Calculated properties

Calculations on trigonal CdMg$_2$O$_3$ [P$\bar{3}$m1] (gap: HSE06, wavelength: 589, thickness: 500) with r²SCAN yield a theoretical Kane energy of the transition across the least direct gap of 0.00 eV.
With r²SCAN, we obtain for orthorhombic MoGe$_2$ [Pnma] a root-mean-square Fermi velocity of 3.19 10⁵ m/s, a plasma frequency along a of 1.26 eV, a plasma frequency along b of 1.30 eV and a plasma frequency along c of 1.31 eV.
With Ziman's formula (on r²SCAN's electron-phonon coupling, with PBEsol's spin-orbit correction), we obtain for Hf2Ge [I4/mcm] a rise of the phonon-limited resistivity with temperature at 300 K in r2SCAN, with any correction for spin-orbit coupling of 0.355 % per K.
Calculations on NaLaTiO4 [P4/nmm] with r²SCAN+U yield a volume of 13.3 Å³/atom.